DFT results

crystal  space group  case  theory  remark  result  experiment
trigonal Al4AsIn2N5  P3m1, trigonal  Pb substituting for In (site 2 of 2), 1 in 8  DFT (PBEsol)  -  lattice parameter along the a axis 3.354 Å; lattice parameter c 17.14 Å; mean distance between the dopant and its 4 nearest neighbours 2.319 Å; volume change per atom 0.950 %  -
triclinic F5Pd2  P-1, triclinic  neutral Pd vacancy (site 2 of 2), 28-atom cell  HSE06 hybrid DFT  doubtful: the result may owe much to the strain of another method's geometry  near-Fermi-level density of states (DOS, window half-width ≈ 0.4 eV) 0.193 states/eV per atom  -
2H-tin disulfide  -  Sc substituting for Sn, 1 in 9  r2SCAN+D3(BJ)  -  calculated largest gap near EF 1.411 eV; calculated energy separation between the highest filled and lowest empty states 0.000 eV  undoped SnS2 (P-3m1): band gap = 2.17 eV
tetragonal FeGaZr4  P4/mcc, tetragonal  neutral C at an interstitial site, 24-atom cell  HISS  -  near-Fermi-level density of states (DOS, window half-width ≈ 0.4 eV) 0.747 states/eV per atom  -
tetragonal barium tetrafluorobromate  I-4, tetragonal  O substituting for F (site 2 of 4), 1 in 32  DFT (PBEsol)  -  total spin magnetic moment of the cell 1 μ_B; maximum site-projected spin moment 0.405 μ_B  -
tetragonal Mo2Ti  I4/mmm, tetragonal  -  EAM (force field)  -  volume 16.1 Å3/atom  -
Ti2Pt2InBi  I-42d  -  DFT (PBEsol)  -  volume 20.1 Å3/atom  -
ThCr2Si2-type GdIr2Si2  -  Zn substituting for Si, 1 in 10  DFT (PBEsol)  not the ground state  near-Fermi-level density of states (DOS, window half-width ≈ 0.4 eV) 0.377 states/eV per atom; spin polarization near EF -11.37 %; total spin magnetic moment of the cell 34.88 μ_B; maximum site-projected spin moment 6.965 μ_B  -
tetragonal AgHfPt2  P4/mmm, tetragonal  neutral antisite Pt on the Hf sublattice, 32-atom cell, from the pure elements  r2SCAN meta-GGA  -  defect formation energy 2.96 eV  -
α′-Ag3In  -  Bi substituting for Ag, 1 in 24  DFT (PBEsol)  doubtful  near-Fermi-level density of states (DOS, window half-width ≈ 0.4 eV) 0.294 states/eV per atom  -
monoclinic ordered K0.4Li0.6I  C2/m, monoclinic  Mg substituting for Li (4-fold site), 1 in 9  HSE06 hybrid DFT  -  substitution energy E_sub 2.45 eV  -
PdNiCuIn2  P3m1  (11-20) surface, 8.6 Å film  MACE-MPA-0 (machine-learned potential)  -  surface energy per unit area 0.88 J/m2  -
Sb2CrS6  C2/m  sheet, 1 layer  HSE06 hybrid DFT  -  WF 5.55 eV  -
trigonal HgSeTe2Zn2  P3m1, trigonal  I substituting for Se (next to 4 Zn), 1 in 6  DFT (PBEsol)  -  calculated energy separation between the highest filled and lowest empty states 0.000 eV  -
monoclinic Al6Co5Ni  P2/m, monoclinic  -  HSE06 hybrid DFT  -  near-Fermi-level density of states (DOS, window half-width ≈ 0.4 eV) 0.304 states/eV per atom  -
cubic FeV2W  Fm-3m, cubic  -  SG4  -  elastic tensor component C44 99.64 GPa; Poisson's ratio νH in the Hill approximation 0.296; longitudinal sound speed in the polycrystalline material 6.130 km s⁻¹; vt (polycrystal) 3.298 km s⁻¹; Debye temperature (elastic) 468.2 K  -
rhombohedral ordered Hf0.25Zr0.75S2  R-3m, rhombohedral  sheet, 1 layer  TASK  -  electron affinity χ 4.92 eV  -
rhombohedral Cl6GeLi2Pb  R3, rhombohedral  Na substituting for Li (site 1 of 2), 1 in 6  HSE06 hybrid DFT  doubtful: it includes the strain energy of another functional's geometry  substitution energy E_sub 0.01 eV  -
cubic Ba2CoO6U  Fm-3m, cubic  -  OFR2  -  calculated E_gap 0.53 eV  -
hexagonal Ag3Ga2Sr  P6/mmm, hexagonal  neutral Sr self-interstitial, 36-atom cell, from the pure elements  r2SCAN+D4  -  defect formation energy 2.14 eV  -
tetragonal AuCa2Ge4Ir3  P-4m2, tetragonal  neutral Ge vacancy (site 2 of 3), 40-atom cell, from the pure elements  PET-MAD-S 1.6 (machine-learned potential)  -  defect formation energy 1.79 eV  -
orthorhombic Ca2O3Zn  Cmc21, orthorhombic  -  DFT-LDA  doubtful  directionally averaged hole effective mass (harmonic mean) 2.075 m0  -
MgLaY  I4mm  (100) surface, 7.5 Å film  DFT (PBEsol)  -  surface energy per unit area 0.94 J/m2  -
monoclinic Hf3Ni2Si4  C2/m, monoclinic  Ge substituting for Si (3-fold site), 1 in 12  optB88-vdW  -  near-Fermi-level density of states (DOS, window half-width ≈ 0.4 eV) 0.382 states/eV per atom  -
Ti3Nb2Ru5  P4/mmm  -  PET-OMat-S (machine-learned potential)  -  volume 15.2 Å3/atom  -
trigonal BiCaMg2P  P3m1, trigonal  -  HSE06 hybrid DFT  -  ΔEf -0.81 eV atom⁻¹  -
orthorhombic NaCN4H3O  Pmma, orthorhombic  B substituting for C, 1 in 4  r2SCAN+D3(BJ)  -  total spin magnetic moment of the cell 1 μ_B; maximum site-projected spin moment 0.149 μ_B  -
1T-titanium disulfide  -  Ge substituting for Ti, 1 in 9  r2SCAN+D3(BJ)-ATM+SOC  -  substitution energy E_sub 4.26 eV  -
InAlAs2  Amm2  Sn substituting for In (8-fold site), 1 in 12  WC  -  near-Fermi-level density of states (DOS, window half-width ≈ 0.4 eV) 0.342 states/eV per atom  -
trigonal Ga2Mn2Si  P-3m1, trigonal  (0001) surface, 10.0 Å film  r2SCAN+SOC  -  total magnetic moment per atom 1.01 μB/atom  -
tetragonal V3W5  P4/mmm, tetragonal  (110) surface, 8.7 Å film  r2SCAN meta-GGA  -  WF 4.83 eV  -
Pb3CdS4  Imm2  In substituting for Pb (5-fold site), 1 in 9  HSE06 hybrid DFT  doubtful: it includes the strain energy of another functional's geometry  substitution energy E_sub 0.47 eV  -